{"compound": "rhombohedral DyOF", "system": "sulfur-for-fluorine substitution", "method": "r2SCAN with HSE06 band edges", "remark": "further charges may be stable; 4f levels left out", "E(3+/1+) - E_VBM [eV]": 1.78, "E_CBM - E(3+/1+) [eV]": 4.88, "E(1+/1-) - E_VBM [eV]": 2.39, "E_CBM - E(1+/1-) [eV]": 4.28}
{"compound": "orthorhombic SiS2", "system": "aluminum-for-silicon substitution", "method": "r2SCAN+rVV10 with HSE06 band edges", "E(0/1-) - E_VBM [eV]": 1.00, "E_CBM - E(0/1-) [eV]": 2.84}
{"compound": "monoclinic HfO2", "space_group": "P21/c", "system": "niobium-for-hafnium substitution", "method": "HSE06", "E(1+/0) - E_VBM [eV]": 3.52, "E_CBM - E(1+/0) [eV]": 2.19, "E(0/1-) - E_VBM [eV]": 4.28, "E_CBM - E(0/1-) [eV]": 1.44}
{"compound": "InTa(PO4)2(SO4)", "space_group": "Cc", "system": "hydrogen interstitial", "method": "HSE06", "E(1+/0) - E_VBM [eV]": 4.29, "E_CBM - E(1+/0) [eV]": 0.75, "E(0/1-) - E_VBM [eV]": 4.36, "E_CBM - E(0/1-) [eV]": 0.68}
{"compound": "Ga2SbSe4", "space_group": "P4/nnc", "system": "chlorine-for-selenium substitution", "method": "r2SCAN+rVV10 with HSE06 band edges", "E(1+/1-) - E_VBM [eV]": 1.78, "E_CBM - E(1+/1-) [eV]": 0.70}
{"compound": "α-Al2O3", "space_group": "R-3c", "system": "Ge on Al's site next to Ge on Al's site", "method": "HSE06", "E(2+/0) - E_VBM [eV]": 5.06, "E_CBM - E(2+/0) [eV]": 3.05, "E(0/2-) - E_VBM [eV]": 6.06, "E_CBM - E(0/2-) [eV]": 2.05}
{"compound": "GeSi3O8", "space_group": "P3221", "system": "interstitial H", "method": "DD-RSH-CAM", "E(1+/1-) - E_VBM [eV]": 6.69, "E_CBM - E(1+/1-) [eV]": 3.27}
{"compound": "HgCd2S3", "space_group": "Cmc21", "system": "S on Hg's site", "method": "DD-RSH-CAM", "E(2+/1+) - E_VBM [eV]": 0.29, "E_CBM - E(2+/1+) [eV]": 1.77, "E(1+/0) - E_VBM [eV]": 1.09, "E_CBM - E(1+/0) [eV]": 0.97, "E(0/1-) - E_VBM [eV]": 1.86, "E_CBM - E(0/1-) [eV]": 0.20}
{"compound": "epsilon-InSe", "space_group": "P-6m2", "system": "Se vacancy, site 2i at 2/3 1/3 0.16", "method": "r2SCAN+rVV10 with HSE06 band edges", "E(0/1-) - E_VBM [eV]": 1.03, "E_CBM - E(0/1-) [eV]": 0.12}
{"compound": "AgIn5Se8", "space_group": "P-42m", "system": "vacant indium site, site 1b at 0.5 0.5 0.5", "method": "r2SCAN+rVV10 with HSE06 band edges", "remark": "further charges may be stable", "E(1-/2-) - E_VBM [eV]": 0.68, "E_CBM - E(1-/2-) [eV]": 0.50, "E(2-/3-) - E_VBM [eV]": 0.87, "E_CBM - E(2-/3-) [eV]": 0.31}
{"compound": "inverse spinel Zn2SnO4", "space_group": "Imma", "system": "interstitial O", "method": "HSE06", "E(1+/0) - E_VBM [eV]": 0.89, "E_CBM - E(1+/0) [eV]": 1.92}
{"compound": "AgTaO3", "space_group": "R-3c", "system": "V on Ta's site", "method": "HSE06", "E(3+/2+) - E_VBM [eV]": 0.44, "E_CBM - E(3+/2+) [eV]": 2.93, "E(2+/1+) - E_VBM [eV]": 0.68, "E_CBM - E(2+/1+) [eV]": 2.69, "E(1+/0) - E_VBM [eV]": 0.69, "E_CBM - E(1+/0) [eV]": 2.68}
{"compound": "3R-CuRhO2", "system": "fluorine-for-oxygen substitution", "method": "r2SCAN with HSE06 band edges", "remark": "further charges may be stable", "E(1+/1-) - E_VBM [eV]": 1.36, "E_CBM - E(1+/1-) [eV]": 0.89}
{"compound": "BaMg2Bi2", "space_group": "P-3m1", "system": "Te on Bi's site", "method": "HSE06", "E(1+/0) - E_VBM [eV]": 1.12, "E_CBM - E(1+/0) [eV]": 0.00}
{"compound": "ordered Hf0.5Zr0.5O2", "space_group": "Cmmm", "system": "aluminum-for-zirconium substitution", "method": "DD-RSH-CAM", "E(3+/2+) - E_VBM [eV]": 1.23, "E_CBM - E(3+/2+) [eV]": 5.22, "E(0/1-) - E_VBM [eV]": 1.79, "E_CBM - E(0/1-) [eV]": 4.65}
{"compound": "olivine-type Ca2GeO4", "system": "aluminum-for-germanium substitution", "method": "r2SCAN with HSE06 band edges", "remark": "further charges may be stable", "E(0/1-) - E_VBM [eV]": 2.04, "E_CBM - E(0/1-) [eV]": 3.42}